Simulation summary

cubic LiMgCuAl (F-43m), partner: Al(001) by a learned potential, on a structure that it relaxed and DFT didn't => interfacial work of adhesion to (001)-oriented aluminum, with both relaxation and energies from an ML potential rather than DFT 1.76 J/m^2, MLIP wetting ratio with Al(001) (MLIP-relaxed structure, no DFT relaxation) 0.75